Simulation summary

Formula & Symmetry & Theory & Remark & Mixing energy relative to FePbO$_3$ and SnPbO$_3$ in the R$\bar{3}$ structure [meV/atom] \\
\hline
FeSnPb$_2$O$_6$ & R3, #146 & rVV10 & doubtful: the cell and its end members may not have kept one structure & 36.20 \\